Compound	Symmetry	Case	Functional	Remark	Lowest value of q among the stable charge states [e]
monoclinic YAl3N4	Cm	Cu(Al), ordered compound, not a random alloy, Wyckoff site 2a, 4 × N at d_avg = 1.96 Å	HSE06 hybrid DFT	this method missed its lab check	-2
triclinic ordered GeSe0.75S0.25	P-1	C(Ge), ordered compound, not a random alloy, Wyckoff site 2i, 3 × Se at d_avg = 2.55 Å	HSE06 hybrid DFT	-	0.00